Simulation summary

LC-ωPBE-D3(BJ)/SMD//B3LYP-D4 with no outer waters run on the aqueous equilibrium [TaO(OH)4(H2O)]⁻ + C6H6O ⇌ [Ta(C6H5O)(OH)5]⁻ + H2O, ligand, in any protonation state: phenolate (remark: not checked against measurements, and ωB97M-V/SMD's mean absolute error on binding constants is 9.3 log units) finished: log K at 25 °C = 2.1